r2SCAN meta-GGA run on (110) La₅Ni₂Al₃ surface [Cmcm], spin polarisation off finished: surface energy = 0.9 J/m2
r2SCAN meta-GGA run on (023) ScAl₇N₈ surface [Cm] finished: surface energy = 2.2 J/m2